Simulation summary

According to r²SCAN+rVV10, a single Mo adatom at a close-packed step, with Bi in every second site of its edge, of Mo(110) (remark: this method missed its lab check on metal adatoms; the adatom is metastable, as it's lower once it enters or rearranges the surface; the slab's magnetism may be an artefact; the added element's arrangement is assumed) has an E_ads at the step foot (vs. free atom, negative = bound) of -5.020 eV.
According to PBEsol, a lone Ag adatom on stepped Cu(111) at the B step (triangular microfacet) (remark: the same calculation in r2SCAN+rVV10 missed its lab check on metal adatoms) has an E_ads at the step foot (vs. free atom, negative = bound) of -3.181 eV.
According to r²SCAN+rVV10, a single Rh adatom at an A-type step on Rh(111) with Ti in every other edge site (remark: this method missed its lab check on metal adatoms; the slab's magnetism may be an artefact; the added element's arrangement is assumed) has an E_ads at the step foot (vs. free atom, negative = bound) of -5.664 eV.
At the r²SCAN+rVV10 level, a single Ru adatom at a B step (with a triangular microfacet), with Mg in every third site of its edge, of Ru(0001) (remark: this method missed its lab check on metal adatoms; the adatom is metastable, as it's lower once it enters or rearranges the surface; the program warned about an electronic state; functionals disagree on its spin; the slab's magnetism may be an artefact; the added element's arrangement is assumed) shows an E_ads at the step foot (vs. free atom, negative = bound) of -5.846 eV.
According to r²SCAN+rVV10, a single Ir adatom at an A-type step on Ir(111) with Sb in every other edge site (remark: this method missed its lab check on metal adatoms; the adatom is metastable, as it's lower once it enters or rearranges the surface; the added element's arrangement is assumed) has an E_ads at the step foot (vs. free atom, negative = bound) of -6.593 eV.
According to PBEsol, a single Cu adatom at a close-packed step on the Al(100) surface (remark: the same calculation in r2SCAN+rVV10 missed its lab check on metal adatoms) has an E_ads at the step foot (vs. free atom, negative = bound) of -4.051 eV.
At the PBEsol level, a lone Cu adatom on stepped Pt(111) at the B step (triangular microfacet) (remark: the same calculation in r2SCAN+rVV10 missed its lab check on metal adatoms) shows an E_ads at the step foot (vs. free atom, negative = bound) of -4.138 eV.
At the RPBE level, a single Cu adatom at a close-packed step of fcc Co(100) (remark: the same calculation in r2SCAN+rVV10 missed its lab check on metal adatoms) shows an E_ads at the step foot (vs. free atom, negative = bound) of -3.047 eV.
At the RPBE level, a lone Cu adatom on stepped Au(111) at the B step (triangular microfacet) (remark: the same calculation in r2SCAN+rVV10 missed its lab check on metal adatoms) shows an E_ads at the step foot (vs. free atom, negative = bound) of -2.611 eV.